cubic SrTiO₃ in #221, In substitutional on Sr (In_Sr) by DD-RSH-CAM → nearest-neighbor In-O distance (charge state +1) 2.24 Å, off-centre displacement of the In atom at charge +1 0.49 Å, nearest-neighbor In-O distance (charge state -1) 2.80 Å, off-centre displacement of the In atom at charge -1 0.01 Å
alpha-quartz GeO₂ in #152, In substitutional on Ge (In_Ge) by r2SCAN meta-GGA → nearest-neighbor In-O distance (charge state +3) 1.97 Å, off-centre displacement of the In atom at charge +3 2.05 Å, nearest-neighbor In-O distance (charge state 0) 1.98 Å, off-centre displacement of the In atom at charge 0 0.47 Å, nearest-neighbor In-O distance (charge state -1) 2.02 Å, off-centre displacement of the In atom at charge -1 0.17 Å
rhombohedral BaTiO₃, In substitutional on Ba (In_Ba) by DD-RSH-CAM → nearest-neighbor In-O distance (charge state +1) 2.13 Å, off-centre displacement of the In atom at charge +1 0.77 Å, nearest-neighbor In-O distance (charge state 0) 2.23 Å, off-centre displacement of the In atom at charge 0 0.55 Å, nearest-neighbor In-O distance (charge state -1) 2.70 Å, off-centre displacement of the In atom at charge -1 0.12 Å
Pb₂ZrTiO₆ in #160, In substitutional on Pb (In_Pb), site 3a, first coordination shell 9 × O, average site–O distance 2.77 Å by r2SCAN meta-GGA → nearest-neighbor In-O distance (charge state +1) 2.25 Å, off-centre displacement of the In atom at charge +1 0.20 Å
Y₃Al₅O₁₂ garnet, In substitutional on Al (In_Al), site 16a, first coordination shell 6 × O, average site–O distance 1.92 Å by r2SCAN meta-GGA → nearest-neighbor In-O distance (charge state 0) 2.12 Å, off-centre displacement of the In atom at charge 0 0.00 Å
bixbyite Sc₂O₃, In substitutional on Sc (In_Sc), site 8a, first coordination shell 6 × O, average site–O distance 2.12 Å by DD-RSH-CAM (remark: this charge state isn't settled) → nearest-neighbor In-O distance (charge state +2) 2.04 Å, off-centre displacement of the In atom at charge +2 0.36 Å, nearest-neighbor In-O distance (charge state +1) 2.12 Å, off-centre displacement of the In atom at charge +1 0.09 Å, nearest-neighbor In-O distance (charge state 0) 2.17 Å, off-centre displacement of the In atom at charge 0 0.00 Å
ceria (CeO₂), In substitutional on Ce (In_Ce) by DD-RSH-CAM (remark: this charge state isn't settled) → nearest-neighbor In-O distance (charge state +3) 2.07 Å, off-centre displacement of the In atom at charge +3 0.59 Å
ordered Hf₀.₅Zr₀.₅O₂ in #2, In substitutional on Zr (In_Zr), ordered alloy by DD-RSH-CAM → nearest-neighbor In-O distance (charge state -1) 2.10 Å, off-centre displacement of the In atom at charge -1 0.04 Å
MgAl2O4 spinel in Fd-3m, In on Al's site by DD-RSH-CAM (remark: this charge state isn't settled) → nearest-neighbor In-O distance (charge state -2) 2.28 Å, off-centre displacement of the In atom at charge -2 0.35 Å
zincite (ZnO), In substitutional on Zn (In_Zn) by r2SCAN meta-GGA → nearest-neighbor In-O distance (charge state +1) 2.06 Å, off-centre displacement of the In atom at charge +1 0.01 Å
cuprite (Cu₂O), In substitutional on Cu (In_Cu) by HSE06 hybrid DFT → nearest-neighbor In-O distance (charge state +1) 2.17 Å, off-centre displacement of the In atom at charge +1 0.02 Å, nearest-neighbor In-O distance (charge state 0) 2.28 Å, off-centre displacement of the In atom at charge 0 0.31 Å
monoclinic ZrO₂ in #14, In substitutional on Zr (In_Zr) by HSE06 hybrid DFT (remark: this charge state isn't settled) → nearest-neighbor In-O distance (charge state +3) 2.12 Å, off-centre displacement of the In atom at charge +3 0.34 Å, nearest-neighbor In-O distance (charge state +2) 2.11 Å, off-centre displacement of the In atom at charge +2 0.40 Å, nearest-neighbor In-O distance (charge state +1) 2.10 Å, off-centre displacement of the In atom at charge +1 0.22 Å
MgO in Fm-3m, In on Mg's site by DD-RSH-CAM → nearest-neighbor In-O distance (charge state +1) 2.13 Å, off-centre displacement of the In atom at charge +1 0.00 Å, nearest-neighbor In-O distance (charge state -1) 2.35 Å, off-centre displacement of the In atom at charge -1 0.00 Å